Simulation summary

Crystal & Symmetry & observed & Theory & Result \\
\hline
Al2 H3 O7 V1 & C2/m & - & r²SCAN & Al 3p electron count per atom (filled states) 0.7; DOS-weighted average of E − E$_{VBM}$ over occupied Al 3p states -3.69 eV; V 3d electron count per atom (filled states) 2.9; DOS-weighted average of E − E$_{VBM}$ over occupied V 3d states -3.11 eV; O 2p electron count per atom (filled states) 5.0; DOS-weighted average of E − E$_{VBM}$ over occupied O 2p states -2.50 eV \\
As1 Ba1 Nb1 O6 & P312 & - & r²SCAN & energy spacing of the two uppermost valence bands 0.23 eV \\
Ca3 O7 Sn2 & Cmc2$_1$ & - & r²SCAN with spin–orbit coupling & valence-band spin-splitting energy 1 meV; spin splitting Δ$_{CB}$ 0.00 meV \\
Cu3 O12 Sr1 Zr4 & Im$\bar{3}$ & - & HSE & calculated energy gap 3.70 eV \\
Ga5 Ta6 & P6$_3$/mmc & - & r²SCAN & DOS(E$_F$) (with SOC) 0.48 per eV per atom \\
B2 Na2 O7 U1 & C2/c & - & r²SCAN shifted to the HSE06 gap & refractive index at 589 nm in a direction 5° from the a axis 1.71; real part of the refractive index for E ∥ b at 589 nm 1.78; refractive index (589 nm, nearly ⊥ ab plane) 1.80 \\
Ba5 Ga1 In2 & Pbam & - & r²SCAN & average Ba Bader charge 0.98 e; average In Bader charge -1.60 e; average Ga Bader charge -1.70 e \\
B1 Fe1 & Cmcm & B1 Fe1 (B1 Fe1 type, Pnma): saturation moment per atom = 0.56 μB (bulk magnetic measurements) & r²SCAN & net magnetization 0.96 μ_B/atom \\
Dy1 Pd1 Sb1 & P6$_3$mc & - & r²SCAN & zz component of the Pd electric-field-gradient tensor in its principal axis system -0.97 ×10²¹ V/m²; quadrupole asymmetry parameter for palladium 0.00; abs(C$_Q$) for Pd 15.5 MHz; position of the highest-frequency peak in the palladium NQR spectrum 4.66 MHz; zz component of the Sb electric-field-gradient tensor in its principal axis system 6.76 ×10²¹ V/m²; quadrupole asymmetry parameter for antimony 0.00 \\
Na2 Se4 Tb1 Tm1 & P2/m & - & r²SCAN+rVV10 & effective electron mass in the b direction 0.45 m₀; a-axis electron effective mass 0.47 m₀; out-of-plane (⊥ ab) electron effective mass m* 0.70 m₀ \\
Cs1 F6 In1 Tl2 & R$\bar{3}$m & - & r²SCAN & zz component of the Cs electric-field-gradient tensor in its principal axis system -16.1 ×10²¹ V/m²; quadrupole asymmetry parameter for cesium 0.00; abs(C$_Q$) for Cs 1.34 MHz; position of the highest-frequency peak in the cesium NQR spectrum 0.286 MHz; zz component of the Tl electric-field-gradient tensor in its principal axis system -6.48 ×10²¹ V/m²; quadrupole asymmetry parameter for thallium 0.00 \\
In1 N1 Zr3 & P$\bar{1}$ & - & r²SCAN & Zr 4d electron count per atom (filled states) 2.9; Zr 4d-band center vs. E$_F$ (occupied states) -2.01 eV; In 5s electron count per atom (filled states) 1.1; In 5s-band center vs. E$_F$ (occupied states) -6.05 eV; In 5p electron count per atom (filled states) 2.4; In 5p-band center vs. E$_F$ (occupied states) -2.52 eV \\
Ce1 Cl6 Mg1 Tl1 & P$\bar{3}$1c & - & r²SCAN+U & site-projected magnetic moment of Ce 0.99 μ_B \\
Ni7 Ti5 & P$\bar{3}$m1 & - & r²SCAN & ω$_p$ 2.07 eV; √⟨v_F²⟩ 1.63 ×10⁵ m/s; ρ$_{0λ}$ product 20.9 ×10⁻¹⁶ Ω m²; plasma frequency along the direction where it is lowest 1.89 eV; maximum plasma frequency 2.15 eV; product of bulk resistivity and mean free path (ρ$_{0λ}$) along the optimal axis 19.7 ×10⁻¹⁶ Ω m² \\
Pb3 Y1 & Pm$\bar{3}$m & band gap = 0 eV (L1_2, a metal, no gap) & r²SCAN & calculated energy gap 0.00 eV \\
Cr1 F6 Fr2 Rb1 & Fm$\bar{3}$m & - & r²SCAN+U & ΔH$_f$ -3.10 eV per atom \\
Ag1 Al1 Sc1 & P$\bar{6}$m2 & - & r²SCAN & electronic DOS at the Fermi energy 0.63 per eV per atom \\
Ir1 Mn1 Si1 & Pnma & - & r²SCAN & bulk elastic modulus 181 GPa \\
Ca2Zn2Sn & Cmmm & - & r²SCAN & volume-normalized absorption cross section of a small nanosphere in water (400–700 nm) 26 μm²/μm³; volume-normalized absorption cross section of a small nanosphere in water (700–1350 nm) 3.9 μm²/μm³ \\
Am1 Ba1 Cl6 & R$\bar{3}$ & - & r²SCAN+rVV10 shifted to the HSE06 gap & n$_{⊥c}$ (λ = 589 nm) 2.04; RI at 589 nm (along c) 2.10 \\
Au1 Bi4 Pd3 Sr2 & P$\bar{4}$m2 & - & r²SCAN+rVV10 & width of the hyperbolic frequency range 0.00 eV; ⟨ε$_2$^inter⟩ (800–2500 nm) 36 \\
As1 Ca1 O3 & P1 & - & r²SCAN & average Ca Bader charge 1.65 e; average As Bader charge 2.23 e; average O Bader charge -1.29 e \\
C$_{17}$H$_{22}$O$_5$S & P1 & - & r²SCAN+rVV10 & minimum carbon–hydrogen bond distance d$_{min}$ 1.08 angstrom; minimum carbon–oxygen bond distance d$_{min}$ 1.21 angstrom; closest C–C contact distance 1.39 angstrom; minimum carbon–sulfur bond distance d$_{min}$ 1.83 angstrom \\
BaSr(CO3)2 & C2/c & - & r²SCAN shifted to the HSE06 gap & energy at which direct absorption first reaches 1 per micrometre 7.29 eV; calculated E$_{onset}$ − E$_g$ 0.64 eV; energy at which direct absorption first reaches 10 per micrometre 8.12 eV; direct absorption coefficient at 589 nm 0.00 per μm; photovoltaic efficiency limit of a 0.5 μm film from direct optical transitions 0.0 % \\
thermessaite (K$_2$Al(SO$_4$)F$_3$) & - & - & r²SCAN & pressure coefficient of the band gap dE_g/dP 145 meV/GPa; calculated slope of E$_g$ versus the natural logarithm of volume -5.34 eV; calculated volume deformation potential of the minimum direct band gap -5.36 eV; bulk modulus of elasticity 36.8 GPa \\
F7 La1 Si1 & P2$_1$/m & - & r²SCAN & hole mass along the b-axis 1.4 m₀ \\
Fe1 O5 Sr2 Tl1 & Cmc2$_1$ & - & HSE & magnitude of the largest Fe magnetic moment within atomic spheres 3.75 μ_B; magnitude of the largest O magnetic moment within atomic spheres 0.21 μ_B \\
Fe4 Ga1 Ta1 & F$\bar{4}$3m & - & r²SCAN & wavelength of the dip in R(λ) 460 nm; minimum reflectance of the dip 51 % \\
C$_{20}$H$_{18}$ & C2 & - & HSE & calculated E$_g$^dir 4.06 eV; calculated E$_g$ (with SOC) 3.80 eV \\
MgPd3Au3 & P63/m & - & r²SCAN & minimum palladium–gold bond distance d$_{min}$ 2.77 angstrom; minimum magnesium–gold bond distance d$_{min}$ 2.78 angstrom \\
Cu5 Li8 O10 & Cm & - & r²SCAN & minimum copper–oxygen bond distance d$_{min}$ 1.83 angstrom; minimum lithium–oxygen bond distance d$_{min}$ 1.89 angstrom \\
In3 N2 Sr7 & Cmmm & - & r²SCAN & In 5s electron count per atom (filled states) 1.6; In 5s-band center vs. E$_F$ (occupied states) -4.95 eV; In 5p electron count per atom (filled states) 3.0; In 5p-band center vs. E$_F$ (occupied states) -0.87 eV; N 2p electron count per atom (filled states) 4.9; N 2p-band center vs. E$_F$ (occupied states) -1.43 eV \\